Calculated properties

Formula	Space group	System	Theory	Remark	Result
the reaction Rh(C2H4)2(Cp)* → Rh(cyclo[CCHCHCHCH])(C2H4)2* + H* on Rh(211) precovered with 1.7 (Cp) per nm²	-	1.78 nm² cell	rev-vdW-DF2	this method missed its lab check on clean surfaces' barriers; the layer rearranges into a higher form than its reference, and a lower one may exist; an adsorbate's ring lies on the surface, and has nearly left its metal; an adsorbed state may be short-lived; the search may have missed a lower arrangement of the layer	activation energy (E_a) relative to the adsorbed reactant state 0.79 eV
GaAl7N8	Cm	B on Ga's site, an ordered alloy	hybrid DFT (HSE06)	-	spectral width of the emission at T = 300 K (e⁻ capture, initial q = +1) 0.76 eV
cubic GaP	-	rhodium-on-gallium substitution (Rh(Ga)), spin state with total moment 1 μB for defect charge +1 and 0 μB for defect charge 0	DFT (r2SCAN)	the spin is unsure; this method missed its lab check	charge-state transition level (+/0) referenced to the VBM 0.41 eV; charge-state transition level (+/0) under the CBM 1.43 eV
OH adsorbed on bare NiO(100)	-	coverage 0.73 per nm², intact	r²SCAN+rVV10	the gap nearly closes, so it's sensitive to the cell and method; no Hubbard U	deformation energy of the substrate 0.37 eV; energy cost of distorting the adsorbate from its free geometry to its adsorbed geometry 0.00 eV; adsorbate-surface interaction energy relative to the deformed fragments -2.27 eV; E_ads,nl (nonlocal dispersion part of the adsorption energy) -0.09 eV; change in zero-point vibrational energy on adsorption 0.11 eV; top harmonic vibrational wavenumber of the adsorbate 3762 cm⁻¹
amorphous oxide of In and Ga in the atomic ratio 1:2	-	O atom (bonded to 1 In and 2 Ga; 3.49 Å from the defect) at an O vacancy holding one H (charge -1; as H on metal; the missing O was bonded to 1 In and 2 Ga; nearest metals Ga at 1.6 Å, In at 1.7 Å, Ga at 2.1 Å, Ga at 3.2 Å and Ga at 3.8 Å)	DFT (r2SCAN)	not checked against measurements; a learned potential made the glass; metals trap two of the electrons, and in HSE06 such forms are almost never as stable as charge +1; without the cell's charged background, about 0.2 eV higher per unit of positive charge; with the core hole its sign may differ	O 1s XPS binding energy shift (initial-state approximation) referenced to the mean of all O sites in the defect-free film 0.27 eV; O 1s BE shift (initial state only, same atom, defective minus pristine) -0.19 eV
w-AlN	-	lithium–oxygen complex (Li(Al)–O(N)), charge -1, atom: O with 3 Al at 1.85 to 1.86 Å and 1 Li at 2.18 Å, part of the defect	DFT (r2SCAN)	-	ground-state Bader charge of O -1.71 e
interfacial In in the Mo(110)/N-TiN(111) coincidence interface (N-terminated TiN)	-	1 solute per 0.98 nm², 14:13 surface unit cell match, twist angle 0.8°, TiN strain 0.2% and -2.7%	DFT (r2SCAN)	not checked against measurements; an idealized interface, with no sites tried inside the TiN; the fracture surfaces are metastable	free-surface segregation energy of a substitutional solute in molybdenum, segregated to the Mo fracture surface (negative if bound) -2.61 eV
amorphous organosilicate dielectric (SiCOH) with a CH2 bridge fraction of 0.25 (model composition Si32C16O48H32)	-	reaction Si-C + HBr → Si-Br + H-C of one molecule with one Si-C bond, attack on Si bonded to 2 O and 2 C, cleaving one 1.87 Å bond to C that carries 2 H and 2 Si, at 109°, 110° and 111° to that bond, site chosen for low TS energy	PBE0-D3(BJ) on r²SCAN+rVV10 geometries	the same calculation in r2SCAN+rVV10 missed its lab check on reaction energies; the glass is a bond-switching model	Δ_rE relative to the infinitely separated molecule and glass, negative if exoergic 0.04 eV